First-principles data

PtBaTeS$_{6}$ in P$\bar{3}$1c, no. 163 by r2SCAN → CBM effective mass 2.02 m_e
Sc$_{2}$N$_{3}$ in P$\bar{3}$m1, no. 164 by r2SCAN (remark: without LO-TO splitting) → highest Γ-point phonon frequency 492 cm⁻¹
HfAlScMgO$_{6}$ in R3, no. 146, on the lattice of MgAlGaHfO6 by HSE06 → theoretical E$_{g}$ 6.52 eV
Al$_{6}$CoMo$_{4}$Fe in Amm2, no. 38 by rev-vdW-DF2 → near-Fermi-level density of states (DOS, window half-width ≈ 0.4 eV) 0.849 states/eV per atom
Sn$_{5}$Se$_{6}$ in R$\bar{3}$m, no. 166 by SCAN+rVV10 → near-Fermi-level density of states (DOS, window half-width ≈ 0.4 eV) 0.395 states/eV per atom
SrAu2Ga2 in P4/nmm by MS-PBEl → near-Fermi-level density of states (DOS, window half-width ≈ 0.2 eV) 0.426 states/eV per atom
Co$_{4}$Sc$_{5}$Ge in P4/mmm, no. 123 by HSE06 → average volume per atom 17.0 Å^3/atom
FeGaZn$_{3}$O$_{6}$ in R3m, no. 160 by PET-OMat-S (machine-learned potential) → average volume per atom 11.8 Å^3/atom
Ga$_{2}$F$_{3}$ in C2/m, no. 12, at 16 GPa by MS-PBEl → CBM effective mass 0.47 m_e
InY$_{5}$N$_{6}$ in P2/m, no. 10 by LDA → theoretical E$_{g}$ 0.57 eV
Cr3Co in Pm-3n by r2SCAN → near-Fermi-level density of states (DOS, window half-width ≈ 0.2 eV) 0.872 states/eV per atom, spin polarization near the Fermi level 2.94 %, largest on-site spin moment 1.420 μ_B
Mn$_{2}$Se$_{3}$ in P2$_{1}$/m, no. 11 by MACE-MPA-0 (machine-learned potential) → compression modulus 36 GPa